formula & system & theory & remark & min E_seg vs. substitutional solute in bulk Mo (E_seg < 0: segregation favored) [eV] \\
\hline
Ti segregant at the Σ3 (112)[1-10] STGB in bcc Mo & solute concentration at the boundary of 1 atom/0.73 nm² & PBEsol & the same calculation in r2SCAN missed its lab check & 0.15 \\